Relaxed structures from a DFT study of the reaction Zr-O-H* + Zr(NMe2)4 → Zr-O-Zr(NMe2)3* + HNMe2 (next cycle's ligand exchange; following O-H* + ZrCl4 → O-ZrCl3* + HCl and then O-ZrCl3* + H2O → O-ZrCl2(OH)* + HCl and then O-ZrCl2(OH)* + H2O → O-ZrCl(OH)2* + HCl and then O-ZrCl(OH)2* + H2O → O-Zr(OH)3* + HCl; the grafted Zr is bonded to one O and one OH of the surface) on α-cristobalite SiO2(101) with 4.9 single silanols per nm²

They can include metastable forms, forms that only their symmetry keeps from distorting, and reference structures, such as a clean host or a free molecule. Many lattices were held, and may come from another functional. Learned potentials proposed many of the starting structures, and made any amorphous part.

A slab (6 C, 35 H, 3 N, 67 O, 32 Si and 2 Zr atoms), relaxed in r2SCAN+rVV10 with the first 40 atoms held:
145
Lattice="12.8567 0 0 -2.0524 12.6918 0 0 0 30" pbc="T T F"
H 7.08 2.814 6
H 3.353 5.987 6
H -0.375 9.16 6
H 8.755 12.333 6
H 1.73 0.184 6.474
H 10.859 3.357 6.474
H 7.132 6.53 6.474
H 3.405 9.703 6.474
O 5.86 1.102 7.332
O 2.133 4.275 7.332
O 11.262 7.448 7.332
O 7.535 10.621 7.332
Si 6.589 2.542 7.355
Si 2.862 5.715 7.355
Si -0.866 8.888 7.355
Si 8.264 12.061 7.355
Si 2.254 0.294 7.843
O 9.266 0.518 7.774
Si 11.383 3.467 7.843
O 5.539 3.691 7.774
Si 7.656 6.64 7.843
O 1.812 6.864 7.774
Si 3.929 9.813 7.843
O 10.942 10.037 7.774
O 0 2.816 7.898
O 9.129 5.989 7.898
O 5.402 9.162 7.898
O 1.675 12.335 7.898
Si 5.232 0.017 8.345
O 2.383 1.84 8.29
Si 1.505 3.19 8.345
O 11.512 5.013 8.29
Si 10.634 6.363 8.345
O 7.785 8.186 8.29
Si 6.907 9.536 8.345
O 4.058 11.358 8.29
O 7.806 2.577 8.414
O 4.078 5.75 8.414
O 0.351 8.923 8.414
O 9.48 12.096 8.414
Si 1.647 8.062 8.849
Si 9.108 1.721 8.85
O 10.409 2.676 8.866
Si 5.376 4.894 8.855
O 6.682 5.845 8.865
O 2.952 9.018 8.868
Si 10.782 11.238 8.853
O -0.773 12.194 8.866
O 5.238 0.669 9.824
O 1.561 3.839 9.816
O 10.644 6.997 9.832
O 6.93 10.154 9.836
O 8.938 1.137 10.35
O 1.413 7.46 10.327
O 5.174 4.33 10.354
O 10.597 10.671 10.354
O 0.124 2.134 11.193
Si 0.89 3.561 11.248
O 1.812 11.643 11.237
Si 4.59 0.398 11.275
O 9.219 5.352 11.292
Si 10.012 6.763 11.298
O 5.529 8.473 11.303
Si 6.307 9.884 11.298
O -0.155 4.747 11.572
O 5.281 11.099 11.636
O 3.558 1.569 11.677
O 9.018 7.979 11.667
Si 1.956 7.625 11.842
Si 9.449 1.362 11.871
Si 5.677 4.514 11.884
Si -1.732 10.867 11.874
O 3.424 6.981 11.984
O 10.918 0.746 12.121
O 7.147 3.871 12.064
O -0.267 10.224 12.073
O 2.093 9.186 12.232
O 9.546 2.923 12.252
O 5.791 6.06 12.329
O -1.601 12.431 12.263
O 5.791 0.435 12.371
Si 12.471 1.115 12.352
O 2.035 3.581 12.387
Si 8.671 4.281 12.383
O 11.199 6.749 12.4
Si 4.925 7.436 12.411
O 7.478 9.949 12.41
Si 1.284 10.579 12.351
Si -0.351 5.858 12.735
Si 5.073 12.289 12.694
O 8.401 0.566 12.825
Si 3.354 2.735 12.796
O 4.653 3.696 12.833
O 0.931 6.842 12.825
Si 8.816 9.119 12.808
O 10.089 10.112 12.856
O -0.16 1.835 13.803
O 5.026 8.157 13.84
O 1.572 11.215 13.801
O 8.769 4.89 13.883
H 0.746 1.804 14.148
H -0.446 4.157 14.18
O -0.641 5.104 14.15
H 9.645 5.132 14.208
O 4.719 11.624 14.173
O 2.998 2.128 14.252
O 8.662 8.493 14.293
H 5.106 10.765 14.418
H 7.84 8.024 14.47
H 4.092 5.429 14.676
H 4.492 7.799 14.68
H 3.692 1.71 14.81
H 2.432 6.018 14.895
H -0.751 7.545 15.082
H -0.185 9.213 15.16
C 3.385 5.854 15.405
Zr 2.724 11.529 15.376
O 4.839 0.795 15.792
C -0.382 8.322 15.764
H 5.903 6.419 15.923
N 3.894 7.105 15.957
O 3.811 10.088 16.044
H 3.233 5.084 16.18
H 5.377 1.398 16.31
H 0.433 5.81 16.378
N 0.808 7.898 16.464
H -1.21 8.545 16.457
C 5.176 6.872 16.618
O 1.447 10.65 16.721
H 0.487 10.639 16.76
Zr 2.665 8.634 16.897
H 5.607 7.817 16.968
C 0.65 6.604 17.104
H 5.083 6.198 17.484
H 1.575 6.315 17.629
H -0.158 6.612 17.854
H 4.887 9.526 18.527
N 3.075 8.513 18.898
C 4.324 9.09 19.361
H 1.338 7.589 19.637
H 4.969 8.336 19.841
C 2.29 7.991 19.994
H 4.149 9.892 20.095
H 2.819 7.185 20.528
H 2.064 8.777 20.733

A slab (6 C, 35 H, 3 N, 67 O, 32 Si and 2 Zr atoms), relaxed in r2SCAN+rVV10 with the first 40 atoms held:
145
Lattice="12.8567 0 0 -2.0524 12.6918 0 0 0 30" pbc="T T F"
H 7.08 2.814 6
H 3.353 5.987 6
H -0.375 9.16 6
H 8.755 12.333 6
H 1.73 0.184 6.474
H 10.859 3.357 6.474
H 7.132 6.53 6.474
H 3.405 9.703 6.474
O 5.86 1.102 7.332
O 2.133 4.275 7.332
O 11.262 7.448 7.332
O 7.535 10.621 7.332
Si 6.589 2.542 7.355
Si 2.862 5.715 7.355
Si -0.866 8.888 7.355
Si 8.264 12.061 7.355
Si 2.254 0.294 7.843
O 9.266 0.518 7.774
Si 11.383 3.467 7.843
O 5.539 3.691 7.774
Si 7.656 6.64 7.843
O 1.812 6.864 7.774
Si 3.929 9.813 7.843
O 10.942 10.037 7.774
O 0 2.816 7.898
O 9.129 5.989 7.898
O 5.402 9.162 7.898
O 1.675 12.335 7.898
Si 5.232 0.017 8.345
O 2.383 1.84 8.29
Si 1.505 3.19 8.345
O 11.512 5.013 8.29
Si 10.634 6.363 8.345
O 7.785 8.186 8.29
Si 6.907 9.536 8.345
O 4.058 11.358 8.29
O 7.806 2.577 8.414
O 4.078 5.75 8.414
O 0.351 8.923 8.414
O 9.48 12.096 8.414
Si 1.647 8.062 8.849
Si 9.108 1.721 8.85
O 10.409 2.676 8.866
Si 5.376 4.894 8.855
O 6.682 5.846 8.865
O 2.952 9.018 8.868
Si 10.781 11.239 8.852
O -0.773 12.194 8.866
O 5.239 0.672 9.823
O 1.561 3.838 9.816
O 10.643 6.998 9.832
O 6.93 10.151 9.837
O 8.938 1.137 10.35
O 1.413 7.46 10.328
O 5.175 4.33 10.355
O 10.594 10.671 10.353
O 0.122 2.135 11.193
Si 0.891 3.561 11.248
O 1.815 11.641 11.224
Si 4.59 0.397 11.272
O 9.217 5.35 11.288
Si 10.01 6.762 11.296
O 5.528 8.472 11.309
Si 6.308 9.882 11.3
O -0.153 4.748 11.573
O 5.283 11.098 11.637
O 3.557 1.564 11.679
O 9.015 7.977 11.667
Si 1.954 7.625 11.843
Si 9.45 1.362 11.871
Si 5.676 4.513 11.886
Si -1.733 10.867 11.872
O 3.421 6.98 11.988
O 10.918 0.745 12.119
O 7.147 3.872 12.069
O -0.267 10.225 12.065
O 2.092 9.187 12.232
O 9.546 2.923 12.251
O 5.787 6.059 12.333
Si 1.285 10.582 12.341
O -1.601 12.432 12.26
O 5.791 0.433 12.37
Si 12.47 1.115 12.351
O 2.035 3.578 12.388
Si 8.673 4.281 12.382
O 11.197 6.748 12.399
Si 4.922 7.435 12.416
O 7.479 9.948 12.412
Si -0.353 5.859 12.735
Si 5.074 12.289 12.693
O 8.401 0.566 12.825
Si 3.354 2.732 12.798
O 4.653 3.692 12.834
O 0.928 6.845 12.828
Si 8.818 9.118 12.808
O 10.091 10.111 12.854
O -0.161 1.834 13.802
O 5.021 8.154 13.845
O 1.574 11.226 13.787
O 8.776 4.893 13.881
H 0.745 1.802 14.148
H -0.448 4.158 14.182
O -0.648 5.104 14.15
H 9.655 5.131 14.202
O 4.719 11.625 14.173
O 2.997 2.126 14.254
O 8.669 8.493 14.294
H 5.111 10.768 14.42
H 7.853 8.012 14.471
H 4.114 5.419 14.699
H 4.491 7.797 14.683
H 3.688 1.706 14.813
H 2.448 5.998 14.898
H -0.789 7.522 15.106
H -0.2 9.183 15.141
C 3.396 5.843 15.419
Zr 2.72 11.527 15.369
O 4.836 0.79 15.797
C -0.4 8.307 15.767
H 5.913 6.456 15.949
N 3.889 7.102 15.969
O 3.803 10.086 16.044
H 3.241 5.078 16.196
H 5.371 1.395 16.314
H 0.409 5.795 16.387
N 0.794 7.881 16.459
H -1.217 8.556 16.465
C 5.169 6.886 16.641
H 0.465 10.623 16.706
O 1.425 10.637 16.689
Zr 2.649 8.631 16.887
H 5.577 7.835 17.006
C 0.63 6.593 17.109
H 5.08 6.201 17.498
H 1.554 6.302 17.635
H -0.178 6.61 17.858
H 4.849 9.586 18.544
N 3.055 8.536 18.892
C 4.285 9.142 19.37
H 1.33 7.576 19.612
H 4.939 8.405 19.863
C 2.269 7.997 19.979
H 4.081 9.942 20.1
H 2.81 7.204 20.519
H 2.018 8.778 20.714

A slab (6 C, 35 H, 3 N, 67 O, 32 Si and 2 Zr atoms), relaxed in r2SCAN+rVV10 with the first 40 atoms held:
145
Lattice="12.8567 0 0 -2.0524 12.6918 0 0 0 30" pbc="T T F"
H 7.08 2.814 6
H 3.353 5.987 6
H -0.375 9.16 6
H 8.755 12.333 6
H 1.73 0.184 6.474
H 10.859 3.357 6.474
H 7.132 6.53 6.474
H 3.405 9.703 6.474
O 5.86 1.102 7.332
O 2.133 4.275 7.332
O 11.262 7.448 7.332
O 7.535 10.621 7.332
Si 6.589 2.542 7.355
Si 2.862 5.715 7.355
Si -0.866 8.888 7.355
Si 8.264 12.061 7.355
Si 2.254 0.294 7.843
O 9.266 0.518 7.774
Si 11.383 3.467 7.843
O 5.539 3.691 7.774
Si 7.656 6.64 7.843
O 1.812 6.864 7.774
Si 3.929 9.813 7.843
O 10.942 10.037 7.774
O 0 2.816 7.898
O 9.129 5.989 7.898
O 5.402 9.162 7.898
O 1.675 12.335 7.898
Si 5.232 0.017 8.345
O 2.383 1.84 8.29
Si 1.505 3.19 8.345
O 11.512 5.013 8.29
Si 10.634 6.363 8.345
O 7.785 8.186 8.29
Si 6.907 9.536 8.345
O 4.058 11.358 8.29
O 7.806 2.577 8.414
O 4.078 5.75 8.414
O 0.351 8.923 8.414
O 9.48 12.096 8.414
Si 1.646 8.063 8.847
Si 9.107 1.719 8.857
O 10.409 2.674 8.867
Si 5.378 4.895 8.853
O 6.683 5.847 8.865
O 2.952 9.016 8.867
Si 10.781 11.238 8.852
O -0.774 12.195 8.865
O 5.227 0.663 9.826
O 1.545 3.83 9.824
O 10.658 7.002 9.826
O 6.952 10.166 9.83
O 1.4 7.454 10.319
O 10.59 10.663 10.347
O 8.928 1.154 10.366
O 5.186 4.338 10.358
O 0.099 2.142 11.218
O 5.497 8.496 11.231
Si 4.584 0.414 11.284
Si 0.875 3.565 11.26
O 9.235 5.321 11.25
Si 10.01 6.747 11.276
Si 6.308 9.893 11.281
O 1.774 11.678 11.275
O -0.161 4.758 11.593
O 8.985 7.943 11.627
O 5.287 11.105 11.618
O 3.582 1.616 11.674
Si 1.938 7.645 11.831
Si 9.418 1.354 11.9
Si 5.667 4.552 11.889
Si -1.755 10.858 11.873
O 3.409 6.998 11.969
O 10.892 0.752 12.146
O 7.137 3.923 12.117
O -0.29 10.22 12.08
O 2.081 9.207 12.2
O 9.506 2.914 12.307
O 5.785 6.106 12.312
O -1.631 12.424 12.258
O 5.797 0.443 12.364
Si 12.449 1.11 12.368
O 2.017 3.586 12.404
Si 8.678 4.3 12.383
O 11.18 6.758 12.392
Si 4.912 7.476 12.352
O 7.458 9.904 12.416
Si 1.257 10.589 12.374
Si -0.364 5.882 12.743
Si 5.046 12.258 12.713
Si 3.355 2.764 12.805
O 4.629 3.764 12.846
O 0.918 6.867 12.825
Si 8.804 9.071 12.784
O 10.046 10.102 12.832
O 8.375 0.546 12.852
O -0.168 1.806 13.827
O 5.021 8.238 13.767
O 1.532 11.176 13.839
O 8.84 4.995 13.851
H 0.741 1.769 14.16
H 9.746 5.076 14.181
O -0.685 5.157 14.167
O 8.683 8.38 14.244
O 4.672 11.536 14.156
O 3.044 2.149 14.266
H -0.393 4.241 14.26
H 8.364 7.47 14.261
H 4.971 10.617 14.268
H 3.161 5.839 14.478
H 4.747 7.728 14.625
H 3.799 1.74 14.762
H 5.585 5.433 14.981
H 5.918 1.325 15.317
O 5.087 0.869 15.469
C 3.079 6.25 15.496
H 2.269 6.99 15.475
Zr 2.566 11.598 15.471
N 4.335 6.862 15.932
C 5.413 5.88 15.972
H 6.499 9.209 16.039
H 2.772 5.427 16.158
O 3.598 10.1 16.189
H 6.345 6.353 16.296
H 5.189 5.055 16.664
O 1.163 11.657 16.821
H 7.799 8.485 16.973
C 6.95 9.18 17.043
H 0.362 12.138 17.031
Zr 4.133 8.523 17.238
H 7.353 10.183 17.25
N 5.983 8.755 18.043
H 1.395 9.659 18.562
N 2.784 8.095 18.696
H 3.979 6.384 19
H 0.687 8.077 18.951
C 1.556 8.732 19.119
H 2.242 6.107 19.215
C 3.048 6.84 19.373
H 7.375 7.91 19.387
C 6.552 8.642 19.365
H 6.962 9.602 19.714
H 5.79 8.321 20.081
H 1.58 8.975 20.192
H 3.169 6.978 20.459

A slab (6 C, 35 H, 3 N, 67 O, 32 Si and 2 Zr atoms), relaxed in r2SCAN+rVV10 with the first 40 atoms held:
145
Lattice="12.8567 0 0 -2.0524 12.6918 0 0 0 30" pbc="T T F"
H 7.08 2.814 6
H 3.353 5.987 6
H -0.375 9.16 6
H 8.755 12.333 6
H 1.73 0.184 6.474
H 10.859 3.357 6.474
H 7.132 6.53 6.474
H 3.405 9.703 6.474
O 5.86 1.102 7.332
O 2.133 4.275 7.332
O 11.262 7.448 7.332
O 7.535 10.621 7.332
Si 6.589 2.542 7.355
Si 2.862 5.715 7.355
Si -0.866 8.888 7.355
Si 8.264 12.061 7.355
Si 2.254 0.294 7.843
O 9.266 0.518 7.774
Si 11.383 3.467 7.843
O 5.539 3.691 7.774
Si 7.656 6.64 7.843
O 1.812 6.864 7.774
Si 3.929 9.813 7.843
O 10.942 10.037 7.774
O 0 2.816 7.898
O 9.129 5.989 7.898
O 5.402 9.162 7.898
O 1.675 12.335 7.898
Si 5.232 0.017 8.345
O 2.383 1.84 8.29
Si 1.505 3.19 8.345
O 11.512 5.013 8.29
Si 10.634 6.363 8.345
O 7.785 8.186 8.29
Si 6.907 9.536 8.345
O 4.058 11.358 8.29
O 7.806 2.577 8.414
O 4.078 5.75 8.414
O 0.351 8.923 8.414
O 9.48 12.096 8.414
Si 1.647 8.063 8.848
Si 9.108 1.721 8.851
O 10.409 2.676 8.867
Si 5.377 4.894 8.855
O 6.683 5.846 8.866
O 2.953 9.018 8.869
Si 10.782 11.239 8.852
O -0.772 12.194 8.867
O 5.24 0.671 9.824
O 1.563 3.837 9.817
O 10.645 6.997 9.832
O 6.931 10.146 9.84
O 1.406 7.457 10.322
O 8.937 1.137 10.351
O 5.174 4.333 10.356
O 10.594 10.672 10.354
O 0.122 2.131 11.194
Si 0.89 3.558 11.248
O 1.81 11.642 11.223
Si 4.59 0.395 11.273
O 9.213 5.349 11.286
Si 10.009 6.76 11.295
O 5.524 8.47 11.315
Si 6.308 9.878 11.303
O -0.156 4.744 11.569
O 5.286 11.097 11.637
O 3.558 1.564 11.681
O 9.014 7.976 11.664
Si 1.949 7.624 11.836
Si 9.446 1.363 11.873
Si 5.673 4.516 11.888
Si -1.734 10.867 11.874
O 3.415 6.974 11.976
O 10.915 0.746 12.124
O 7.144 3.875 12.073
O -0.269 10.224 12.069
O 2.09 9.185 12.223
O 9.542 2.923 12.255
O 5.782 6.06 12.34
Si 1.283 10.58 12.34
O -1.605 12.43 12.268
O 5.789 0.427 12.372
Si 12.468 1.114 12.354
O 2.032 3.577 12.389
Si 8.67 4.283 12.384
O 11.193 6.743 12.399
Si 4.911 7.433 12.416
O 7.477 9.94 12.419
Si -0.354 5.855 12.732
Si 5.073 12.285 12.695
O 8.398 0.566 12.826
Si 3.353 2.732 12.799
O 4.65 3.695 12.835
O 0.923 6.845 12.822
Si 8.819 9.112 12.81
O 10.088 10.111 12.854
O -0.165 1.836 13.804
O 4.99 8.153 13.847
O 1.577 11.222 13.786
O 8.778 4.898 13.882
H 0.742 1.807 14.149
O -0.644 5.098 14.146
H -0.444 4.152 14.176
H 9.659 5.12 14.207
O 4.722 11.616 14.175
O 2.998 2.128 14.256
O 8.689 8.483 14.295
H 5.106 10.753 14.412
H 7.904 7.952 14.471
H 3.998 5.424 14.674
H 4.445 7.8 14.671
H 3.697 1.716 14.813
H 2.343 6.022 14.9
H -0.823 7.612 15.004
H -0.221 9.267 15.081
C 3.296 5.852 15.407
Zr 2.718 11.538 15.369
C -0.446 8.384 15.687
O 4.863 0.805 15.778
H 5.821 6.412 15.941
N 3.811 7.1 15.96
O 3.774 10.082 16.046
H 5.436 1.415 16.249
H 3.143 5.083 16.181
H 0.301 5.86 16.341
N 0.725 7.939 16.409
H -1.28 8.629 16.365
C 5.086 6.858 16.632
H 0.443 10.681 16.702
O 1.403 10.684 16.69
Zr 2.587 8.641 16.874
H 5.513 7.799 16.996
C 0.526 6.657 17.061
H 4.982 6.174 17.489
H 1.436 6.351 17.604
H -0.292 6.694 17.799
H 4.792 9.508 18.566
N 2.96 8.516 18.885
C 4.208 9.066 19.38
H 1.187 7.629 19.582
H 4.833 8.296 19.859
C 2.141 8.002 19.96
H 4.032 9.858 20.125
H 2.64 7.179 20.496
H 1.922 8.786 20.703

A slab (6 C, 35 H, 3 N, 67 O, 32 Si and 2 Zr atoms), relaxed in r2SCAN+rVV10 with the first 40 atoms held:
145
Lattice="12.8567 0 0 -2.0524 12.6918 0 0 0 30" pbc="T T F"
H 7.08 2.814 6
H 3.353 5.987 6
H -0.375 9.16 6
H 8.755 12.333 6
H 1.73 0.184 6.474
H 10.859 3.357 6.474
H 7.132 6.53 6.474
H 3.405 9.703 6.474
O 5.86 1.102 7.332
O 2.133 4.275 7.332
O 11.262 7.448 7.332
O 7.535 10.621 7.332
Si 6.589 2.542 7.355
Si 2.862 5.715 7.355
Si -0.866 8.888 7.355
Si 8.264 12.061 7.355
Si 2.254 0.294 7.843
O 9.266 0.518 7.774
Si 11.383 3.467 7.843
O 5.539 3.691 7.774
Si 7.656 6.64 7.843
O 1.812 6.864 7.774
Si 3.929 9.813 7.843
O 10.942 10.037 7.774
O 0 2.816 7.898
O 9.129 5.989 7.898
O 5.402 9.162 7.898
O 1.675 12.335 7.898
Si 5.232 0.017 8.345
O 2.383 1.84 8.29
Si 1.505 3.19 8.345
O 11.512 5.013 8.29
Si 10.634 6.363 8.345
O 7.785 8.186 8.29
Si 6.907 9.536 8.345
O 4.058 11.358 8.29
O 7.806 2.577 8.414
O 4.078 5.75 8.414
O 0.351 8.923 8.414
O 9.48 12.096 8.414
Si 1.649 8.065 8.846
Si 9.109 1.721 8.85
O 10.409 2.678 8.866
Si 5.376 4.891 8.853
O 6.68 5.847 8.866
O 2.954 9.019 8.869
Si 10.781 11.239 8.852
O -0.773 12.194 8.866
O 5.245 0.666 9.826
O 1.548 3.842 9.816
O 10.642 7.001 9.83
O 6.928 10.156 9.837
O 5.172 4.303 10.343
O 1.434 7.466 10.33
O 10.583 10.667 10.347
O 8.943 1.139 10.351
O 0.109 2.155 11.212
O 1.788 11.658 11.224
Si 4.581 0.404 11.272
Si 0.885 3.577 11.257
O 9.203 5.358 11.279
Si 9.999 6.769 11.291
O 5.493 8.497 11.294
Si 6.295 9.9 11.296
O -0.149 4.772 11.59
O 5.28 11.119 11.64
O 3.567 1.594 11.66
O 8.997 7.983 11.653
Si 9.452 1.371 11.873
Si 5.677 4.498 11.87
Si 1.945 7.652 11.85
Si -1.747 10.871 11.867
O 10.915 0.752 12.138
O 7.145 3.858 12.069
O 3.415 7.021 12.055
O -0.284 10.223 12.056
O 9.552 2.934 12.246
O 5.813 6.061 12.25
O -1.606 12.436 12.242
O 2.075 9.212 12.254
O 5.773 0.429 12.38
Si 12.471 1.12 12.365
O 2.037 3.599 12.387
Si 8.669 4.285 12.375
O 11.18 6.762 12.398
Si 4.951 7.418 12.39
O 7.456 9.943 12.42
Si 1.256 10.614 12.358
Si -0.365 5.886 12.747
Si 5.064 12.308 12.702
O 8.394 0.585 12.826
Si 3.351 2.742 12.796
O 4.643 3.72 12.841
O 0.911 6.884 12.833
Si 8.805 9.118 12.802
O 10.064 10.126 12.845
O -0.145 1.816 13.821
O 1.536 11.257 13.797
O 8.774 4.907 13.87
O 5.177 7.999 13.878
H 0.763 1.768 14.16
O 2.986 2.113 14.236
H 9.657 5.117 14.199
O -0.664 5.159 14.171
O 4.754 11.638 14.193
H -0.398 4.234 14.254
H 4.445 8.497 14.34
O 8.664 8.482 14.283
H 7.93 7.872 14.416
H 5.397 10.977 14.489
H 2.549 8.881 14.551
H 3.647 1.583 14.745
O 3.239 9.288 15.092
H 2.568 6.192 15.17
Zr 2.713 11.387 15.409
O 4.812 0.69 15.679
H 5.635 9.383 15.898
H 5.4 1.383 15.985
H 1.051 6.626 15.987
C 2.069 6.262 16.153
H 4.693 6.61 16.279
H 6.339 10.987 16.257
H 1.99 5.238 16.547
C 5.691 10.182 16.643
O 1.613 10.604 16.823
N 4.363 10.678 16.997
N 2.78 7.135 17.056
C 4.168 6.771 17.234
Zr 2.782 9.142 17.459
H 6.221 9.775 17.518
H 5.145 12.55 17.628
H 4.72 7.578 17.767
H 4.302 5.877 17.863
C 4.507 11.735 18.004
H 3.533 12.16 18.259
H 4.962 11.358 18.93
N 2.707 9.238 19.515
H 1.913 11.187 19.55
H 3.33 7.264 19.885
C 2.27 10.418 20.239
C 3.035 8.163 20.432
H 1.44 10.173 20.92
H 3.076 10.85 20.854
H 2.172 7.9 21.062
H 3.858 8.443 21.109
